{"formula": "wurtzite GaN", "sg": "P6₃mc, hexagonal", "case": "substitutional beryllium on the gallium site next to substitutional magnesium on the gallium site (Be(Ga)–Mg(Ga)), charge -1, spin 1/2, about C1 symmetry, nucleus: Ga with 4 N at 1.93 to 1.97 Å, 1.97 Å from the atom with the most spin", "xc": "HSE06 hybrid DFT", "remark": "the isotropic part lacks core polarization", "principal ⁶⁹Ga hyperfine value (smallest in size) [MHz]": -92.7, "principal ⁶⁹Ga hyperfine value (middle in size) [MHz]": -97.6, "principal ⁶⁹Ga hyperfine value (largest in size) [MHz]": -101}
{"formula": "lanthanum replacing Hf at the (100) twin boundary in monoclinic HfO₂", "case": "charge state q = -1, one solute per 1.10 nm² of boundary", "xc": "r2SCAN meta-GGA", "remark": "not checked against measurements; no finite-size charge correction", "segregation energy from a substitutional site in bulk HfO2 (negative if bound) (most stable site) [eV]": -0.13}
{"formula": "Si", "sg": "Fd3̄m, cubic", "case": "Cu substituting for Si at the Lomer dislocation, Burgers vector 1/2⟨110⟩, line along ⟨110⟩, glide plane (001), core structure: 5/7 ring, one defect per 15.4 Å of line", "xc": "r2SCAN meta-GGA", "remark": "the crystal between the cell's cores is strongly sheared", "distance from Cu to its nearest atom (at the core, charge -1) [Å]": 2.26, "Löwdin charge of Cu (at the core, charge -1) [e]": 0.78, "distance of its best site from the core's centre (charge -1) [Å]": 8.5, "excess Voronoi volume of its best site in the clean core (charge -1) [%]": 1.3}
{"formula": "TiZrPb₂O₆", "sg": "R3m, rhombohedral", "case": "interstitial iron atom (Feᵢ)", "xc": "DD-RSH-CAM", "remark": "a lower state may be missing; a further charge may be stable; a charge may not be stable; this method missed its lab check", "highest stable charge [e]": 6}